With r2SCAN, we obtain for Pd_Ni in Mg2LaNi [Cmcm] (25% Pd) a cell parameter a of 4.298 angstrom, a b of 10.20 angstrom, a c lattice constant of 8.254 angstrom, a doped-site bond distance d_avg, averaged over the 9 nearest neighbours of 2.894 angstrom and a relative variation of the volume per atom of 1.806 %.